Simulation summary

At the DFT (r2SCAN) level, MgRh₃Ga₂ (P6/mmm) shows a field gradient Vzz (Mg) of 0.19 ×10²¹ V/m², a field gradient's asymmetry (Mg) of 0.00, a quadrupole coupling size (Mg) of 0.935 MHz, a highest NQR line (Mg) of 0.281 MHz, a field gradient Vzz (Rh) of -7.55 ×10²¹ V/m² and a field gradient's asymmetry (Rh) of 0.74.
At the r²SCAN+rVV10 level, Ba₈AgO₂ (C2/c) shows a field gradient Vzz (Ag) of -1.08 ×10²¹ V/m², a field gradient's asymmetry (Ag) of 0.66, a field gradient Vzz (O) of -0.58 ×10²¹ V/m², a field gradient's asymmetry (O) of 0.91, a quadrupole coupling size (O) of 0.357 MHz and a highest NQR line (O) of 0.096 MHz.
According to DFT (r2SCAN), ZrAu₈ (I4/mmm) has a field gradient Vzz (Zr) of -3.63 ×10²¹ V/m², a field gradient's asymmetry (Zr) of 0.00, a quadrupole coupling size (Zr) of 15.4 MHz and a highest NQR line (Zr) of 4.63 MHz.
According to DFT (r2SCAN), Ce₂Fe₁₇N₃ (R-3m) has a field gradient Vzz (N) of -2.67 ×10²¹ V/m², a field gradient's asymmetry (N) of 0.12, a quadrupole coupling size (N) of 1.32 MHz and a highest NQR line (N) of 1.03 MHz.
At the DFT (r2SCAN) level, Rh₃PtGa₄ (I4/mmm) shows a field gradient Vzz (Ga) of -1.17 ×10²¹ V/m², a field gradient's asymmetry (Ga) of 0.63, a quadrupole coupling size (Ga) of 4.84 MHz and a highest NQR line (Ga) of 2.58 MHz.
According to r²SCAN+rVV10, RbAgMgSe2 (Cmme) has a field gradient Vzz (Rb) of -0.124 ×10²¹ V/m², a field gradient's asymmetry (Rb) of 0.37, a quadrupole coupling size (Rb) of 0.400 MHz, a highest NQR line (Rb) of 0.204 MHz, a field gradient Vzz (Ag) of -21.0 ×10²¹ V/m² and a field gradient's asymmetry (Ag) of 0.36.
According to DFT (r2SCAN), Sc₂GeP (R-3m) has a field gradient Vzz (Sc) of -0.39 ×10²¹ V/m², a field gradient's asymmetry (Sc) of 0.00, a quadrupole coupling size (Sc) of 2.09 MHz, a highest NQR line (Sc) of 0.448 MHz, a field gradient Vzz (Ge) of -16.1 ×10²¹ V/m² and a field gradient's asymmetry (Ge) of 0.00.
According to DFT (r2SCAN), ScNi₂RhB (P4/mmm) has a field gradient Vzz (Sc) of 1.89 ×10²¹ V/m², a field gradient's asymmetry (Sc) of 0.00, a quadrupole coupling size (Sc) of 10.1 MHz, a highest NQR line (Sc) of 2.16 MHz, a field gradient Vzz (Ni) of 0.80 ×10²¹ V/m² and a field gradient's asymmetry (Ni) of 0.82.